Calculated properties

HSE06 ΔSCF on r2SCAN+rVV10 geometries predicts that a Si atom (bonded to 3 H and N, and to O of the surface) of intact adsorbed trisilylamine on bare amorphous InGaZnO4 (coverage 0.86 per nm²) (remark: not checked against measurements; one small patch, and a learned potential made the glass; at best metastable, as a reacted form is lower) has a Si 2p3/2 core-level shift with respect to gaseous SiH3(NSi2H6) (its Si bound to 3 H and N) of -0.24 eV. ωB97M-V//r2SCAN+rVV10 gives HfCp2Cl2 adsorbed on amorphous SiO2 with 4.1 Si-CH3 per nm² (non-dissociative adsorption, θ = 0.69 nm⁻²) (remark: not checked against measurements; one small patch, and a learned potential made the glass) an energy of adsorption, negative when adsorption is favorable of -0.79 eV. PBEsol ΔSCF on r2SCAN geometries gives Zr on Ga's site in beta-Ga2O3 [C2/m] (charge +1, on the Ga site with 6 O at 1.94 to 2.07 Å, atom: O with 2 Ga at 1.86 to 1.98 Å and 1 Zr at 2.02 Å, 2.0 Å from the defect) (remark: such values missed their lab check) an O 1s BE shift referenced to the same crystallographic site in the pristine host of 0.59 eV and an O 1s core-level shift with respect to the site-averaged pristine bulk value of 0.37 eV. PBE0-D3(BJ)//ωB97M-V predicts that the gas-phase reaction AlBr3 + H2S → AlBr2(SH) + HBr (remark: not checked against measurements; the saddle lies below the separated products; the barrier from the reactants' complex may be much higher) has an enthalpy of activation, ΔH‡, at T = 298 K for a single step, with separated reactants as the zero of enthalpy of -2.2 kJ mol⁻¹. r2SCAN+rVV10 predicts that initially clean Al(110) after adsorption of 13.3 F atoms per nm² (periodic surface cell, 0.90 nm² in area) (remark: a rebuilt layer, which a real surface needn't reach; from a provisional projection) has an avg. F-Al ICOHP (added F bonded to 2 Al, ≥1 of them over 0.6 Å above it) of -5.00 eV and a mean ICOBI bond order of F–Al bonds for an added F atom bound to 2 Al with at least one of them over 0.6 Å higher than itself of 0.37. HSE06 on r2SCAN geometries predicts that the four-layer ABC-stacked (cubic) inclusion on (0001) in cadmium selenide [P63mc] (both interfaces combined, period 57 Å) (remark: not checked against measurements) has a calculated band-gap shrinkage of 0.032 eV, a valence band maximum relative to that of the perfect crystal of 0.010 eV, a conduction band minimum relative to that of the pristine bulk of -0.022 eV and a calculated band gap of the perfect crystal of 1.547 eV. RPBE//rev-vdW-DF2 gives SiO* on Si-terminated C54-TiSi2(111) (remark: the same calculation in rev-vdW-DF2 missed its lab check) an Ead (negative = bound) of -1.71 eV and a formation energy relative to H2O(g), SiH4(g) and H2(g) of -0.36 eV. rev-vdW-DF2 gives Co(CH3N(CH3)CH2CHN(CH3)CH3)Cl2 adsorbed on the Si-terminated CoSi2(111) surface (remark: a bond is so stretched that an adsorbate may be little more than its pieces; some starts fell apart, so it may be short-lived) a total net Bader charge summed over the adsorbate atoms of -1.55 e, a work function change upon adsorption at one adsorbate per 1.49 nm² of -1.28 eV and a highest harmonic vibrational frequency of the adsorbate of 3056 cm-1. HSE06 predicts that Ru on In's site in bixbyite In2O3 [Ia-3] (charge +2, spin 3/2, on the In site with 6 O at a mean 2.18 Å, about S6 symmetry, nucleus: In with 6 O at 2.17 to 2.23 Å, 5.08 Å from the atom with the most spin, mean of 6 alike) has a ¹¹⁵In nuclear quadrupole coupling constant of 157 MHz, a nuclear quadrupole coupling asymmetry η of 0.23 and an atomic spin population (Voronoi partitioning) of 0.000 electrons. r2SCAN predicts that a Zn atom (bonded to 4 O; 3.29 Å from the defect) at interstitial H (charge -1; as H on metal; nearest metals In at 1.8 Å, In at 2.5 Å, In at 2.9 Å, In at 3.2 Å and Zn at 3.3 Å) in amorphous In-Ga-Zn oxide (In:Ga:Zn = 2:1:3) (remark: not checked against measurements; a learned potential made the glass; usually not the lowest form at this charge; without the cell's charged background, about 0.2 eV higher per unit of positive charge; with the core hole its sign may differ) has a ΔEB(Zn 1s, initial state) with respect to the pristine-film Zn average of -0.20 eV and a change in the atom's initial-state Zn 1s binding energy on introducing the defect of 0.05 eV. r2SCAN predicts that the zirconium palladium hydride Zr2PdH2 [I4/mmm] has a cell parameter a of 3.220 Å and a c of 12.465 Å. r2SCAN+rVV10 gives monoclinic (P21/c) HfO2 (clamped to the polar phase's (011) plane at -1% biaxial strain, in its own lowest orientation) a mean qB(Hf) of 2.73 e and a mean qB(O) of -1.37 e. rev-vdW-DF2 predicts that a 7-layer stack of MoS2 in AbA BcB CaC AbA BcB CaC AbA stacking (sites lettered from the bottom, anions in capitals) (remark: not checked against measurements) has a ⟨φ⟩_2 − ⟨φ⟩_1 (layer averages of the electrostatic potential at the atoms, numbered from the lowest layer) of -53.0 mV, a ⟨φ⟩_3 − ⟨φ⟩_2 (layer averages of the electrostatic potential at the atoms, numbered from the lowest layer) of -63.1 mV, a ⟨φ⟩_4 − ⟨φ⟩_3 (layer averages of the electrostatic potential at the atoms, numbered from the lowest layer) of -63.1 mV, a ⟨φ⟩_5 − ⟨φ⟩_4 (layer averages of the electrostatic potential at the atoms, numbered from the lowest layer) of -63.2 mV, a ⟨φ⟩_6 − ⟨φ⟩_5 (layer averages of the electrostatic potential at the atoms, numbered from the lowest layer) of -63.3 mV and a ⟨φ⟩_7 − ⟨φ⟩_6 (layer averages of the electrostatic potential at the atoms, numbered from the lowest layer) of -71.5 mV. PBEsol ΔSCF on r2SCAN+rVV10 geometries gives a surface Ti atom (bonded to 5 N, and to C of the adsorbate; 0.1 Å below the adsorbate-free surface's top heavy atom) beside intact adsorbed (benzene)(1,3-cyclohexadiene)ruthenium on clean (100) surface of TiN (coverage = 0.86/nm2) (remark: its lab check passed, but had no case like this; partly dissociated, with a bond stretched by over 18%; its calibration, in a metal, may not carry over) a binding energy of the Ti 2p3/2 photoemission line (zero at the Fermi level, calibrated using one measured line) of 454.80 eV. RPBE gives substitutional Ta on the Ru site at the Σ3 (112)[1-10] symmetric tilt grain boundary of CsCl-type RuAl (areal solute density 1/0.87 nm⁻²) (remark: not checked against measurements) an E_seg at the most stable segregation site, relative to a substitutional site in bulk RuAl (negative if bound) of -0.68 eV. r2SCAN-D4/SMD//B3LYP-D4 gives the aqueous cleavage of the Si-O bond of Si(OH)-O at a corner of the prism Si6O9, on the edge between its two triangles, whose other corners bear H (a cluster model of SiO2) by water (extra explicit H2O: 3, medium: pure water, mechanism: associative) (remark: this method missed its lab check; in ωB97M-V/SMD it lies below a neighboring minimum, so is no barrier from that side) a G_rel of the 2nd TS (2 H transfers, T = 25 °C, zero at isolated reactants) of 59.6 kJ mol⁻¹. harmonic transition-state theory on rev-vdW-DF2 predicts that *AlBr3 → *AlBr2 + *Br on Al3Ta(110) (Al-terminated) (remark: this method missed its lab check on barriers) has a log10 of the rate constant of the forward reaction in s⁻¹ at 200 °C of 8.4, a log10 of the rate constant of the forward reaction in s⁻¹ at 300 °C of 9.2, a log10 of the rate constant of the forward reaction in s⁻¹ at 400 °C of 9.7, a log10 of the reverse rate coefficient in s⁻¹ per surface site at 300 °C, for unit coverages of the reacting species of 11.5 and a log10 of the reactive sticking coefficient at 300 °C of 0.0. r2SCAN predicts that an O atom (bonded to 1 In, 2 Ga and 1 Zn; 2.91 Å from the defect) at interstitial H (charge -1; as H on metal; nearest metals Ga at 1.6 Å, Ga at 2.4 Å, Zn at 2.4 Å, Ga at 2.8 Å and Zn at 2.9 Å) in amorphous In-Ga-Zn oxide (In:Ga:Zn = 1:3:2) (remark: such values missed their lab check; a learned potential made the glass; usually not the lowest form at this charge; includes a lasting rearrangement of the glass) has a ¹⁷O QCC (C_Q) of 3.10 MHz and an asymmetry parameter of the nuclear quadrupole interaction of 0.45. rev-vdW-DF2 gives one Pd atom replacing one Si atom 2.5 Å under the Si-terminated (112) face of MoSi2 in its tetragonal form (remark: this method missed its lab check on pure metals) a Pd-for-Si substitution energy vs. solid palladium and silicon of 1.70 eV and a solute segregation energy (zero at the corresponding site 4.4 Å deep, negative where this site is more stable) of -0.46 eV. ωB97X-D3(BJ) gives gaseous RhHCl2 a dipole moment of 0.22 D. r2SCAN gives a H–P defect pair (H_i–P_Se) in 2H-tungsten diselenide (2H polytype, at the measured lattice, charge 0, C3v symmetry, local vibrational mode: the 4th highest of 4, 2-fold degenerate) a ν_harm of 381 cm-1 and a harmonic wavenumber with deuterium substituted for the hydrogen atom of the defect of 365 cm-1. HSE06 gives an Au interstitial defect (Au_i) in silicon (atoms exchanged with reservoirs of the pure elements) (remark: a lower state may be missing; not checked against measurements) a formation energy ΔEf with the Fermi level at the center of the bandgap of 2.69 eV, a defect charge state q (EF at midgap) of 1 e, a formation energy in the +1 charge state with the Fermi level at the valence band maximum of 2.12 eV and a formation energy in the 0 charge state with the Fermi level at the valence band maximum of 3.15 eV. transition-state theory on PBE0-D3(BJ) predicts that the gas-phase reaction RhCp(CO)2 + NH3 → Rh(NH2)(CO)2 + CpH (remark: not checked against measurements; the saddle lies below the separated products; the barrier from the reactants' complex may be much higher) has a base-10 logarithm of the per-molecule reaction rate in s⁻¹ at 200 °C and p(co-reactant) = 100 Pa of -11.5, a base-10 logarithm of the per-molecule reaction rate in s⁻¹ at 300 °C and p(co-reactant) = 100 Pa of -8.8 and a base-10 logarithm of the per-molecule reaction rate in s⁻¹ at 400 °C and p(co-reactant) = 100 Pa of -7.1. scalar-relativistic r2SCAN gives an isolated neutral Ne–Hf atom pair (for the lowest-energy unrestricted determinant found) (remark: spin-contaminated, so the true ground state's may differ) a net unpaired electron count at an internuclear distance of 1.5 Å of 0.00 and a net unpaired electron count at an internuclear distance of 1.6 Å of 0.00.